Simulation summary

crystal	system	method	remark	result
bare Rh(111)	ordered monolayer of the phosphonic acid C10H6F17O3P (R-PO(OH)2 → RPO3* + H2, R = 1H,1H,2H,2H-perfluorodecyl)	rev-vdW-DF2	this kind of calculation missed its lab check	surface density that minimises the energy per adsorbed molecule (2.3, 2.68 and 3.22 compared) 3.22 molecules/nm²
bare Cu(100)	ordered monolayer of the carboxylic acid C13H23F3O2 (R-COOH → RCOO* + ½ H2, R = 12,12,12-trifluorododecyl)	optB88-vdW on rev-vdW-DF2 geometries	this kind of calculation missed its lab check	surface density that minimises the energy per adsorbed molecule (3.16, 3.94 and 4.51 compared) 3.94 molecules/nm²
unfunctionalized RuAl(110)	ordered monolayer of the thiol C6HF5S (R-SH → RS* + ½ H2, R = pentafluorophenyl)	r2SCAN+rVV10 on rev-vdW-DF2 geometries	this kind of calculation missed its lab check; r2SCAN+rVV10's magnetism here may be an artefact; at one density or more, a packing with broken molecules is lower, so the layer may not last	surface density that minimises the energy per adsorbed molecule (2.66, 3.19 and 3.99 compared) 2.66 molecules/nm²
rutile TiO$_{2}$, clean (110) surface	ordered monolayer of the carboxylic acid C11H5F17O2 (R-COOH → RCOO* + H*, R = 1H,1H,2H,2H-perfluorodecyl, H* on a surface anion)	BEEF-vdW on rev-vdW-DF2 geometries	this kind of calculation missed its lab check; sensitive to the slab's thickness; at one density or more, protons moved, so the layer isn't quite the equation's product	surface density that minimises the energy per adsorbed molecule (2.09, 2.61 and 3.49 compared) 2.09 molecules/nm²